Calculated properties

At the PBEsol on HSE06 bands+SOC level, chalcopyrite BeSiN2 shows a μe in the basal plane at 300 K of 1616 cm²/Vs, a μe,⊥(300 K) along the strain-plane normal of 1616 cm²/Vs, an isotropically averaged hole mobility (T = 300 K) of 67.37 cm²/Vs, a hole mobility perpendicular to the c axis at 300 K of 66.42 cm²/Vs, a hole drift mobility μp (∥ c, T = 300 K) of 69.27 cm²/Vs and a μp (∥ strained plane, avg., 300 K) of 67.85 cm²/Vs.